r2SCAN predicts that the (101) surface of Sc3Ru2Au (space group P4/mmm) (12.3 Å film) has a mean distance to the nearest neighbour of 2.680 Å, a distance between the film's outermost nuclei of 10.91 Å and a shortest distance between two atoms of 2.515 Å.
SCAN+rVV10 gives the neutral point defect v_{Zn} (site 1 of 2) in MgZn₃Si₂O₈ (space group C2) (supercell size: 28 atoms) a net spin moment of the cell of 2 μB and a largest spin moment on one atom of 0.246 μB.
LDA predicts that CrB-type ScSi (space group Cmcm) has a density of states within about 0.4 eV of the Fermi level of 0.549 states/eV per atom.
B1WC predicts that the neutral point defect Ta_{Al} in TaFe₂Al (space group P4/mmm) (supercell size: 32 atoms) (remark: doubtful: the moment doesn't fit the electron count, so bands are partly filled on this k-mesh) has a net spin moment of the cell of 1.75 μB and a largest spin moment on one atom of 0.270 μB.
PET-OMat-S (machine-learned potential) predicts that a neutral Ti vacancy in HfTiMoCo (space group F-43m) (32-atom cell, from the pure elements) has a formation energy of 4.2 eV.
PET-OMAD-S (machine-learned potential) gives the point defect Bi_{Nb} (next to 3 C) in Nb₄Al₂CN (space group P-3m1) (1 out of 16) a substitution energy of 4.8 eV.
MS1 gives the point defect Si_{Sb} in Hf₂CSb (space group R-3m) (1 out of 7) a density of states within about 0.4 eV of the Fermi level of 0.538 states/eV per atom.
PBEsol predicts that Ca₂YAg (space group P4mm) has a lowest optical phonon at the zone centre (negative if imaginary) of 86.71 cm⁻¹.
HSE06 predicts that MgCd₃Zn₂Te₅Se (space group Cm) has a mean distance from Se to its 4 nearest neighbours of 2.606 Å and a mean distance from Te to its 4 nearest neighbours of 2.777 Å.
PET-MAD-S 1.6 (machine-learned potential) gives K₂LaO₆At (space group Fm-3m) a lowest optical phonon at the zone centre (negative if imaginary) of -56.42 cm⁻¹.
r2SCAN+D3(BJ)+SOC gives the (100) facet of MgPd₅Zn₂ (space group I4/mmm) (10.2 Å thick) a work function of 4.5 eV.
optPBE-vdW predicts that the neutral point defect Ta_{Ti} (site 3 of 3) in Ti₃Ta₄SiC₄ (space group P3m1) (supercell size: 48 atoms) has a density of states within about 0.4 eV of the Fermi level of 0.502 states/eV per atom.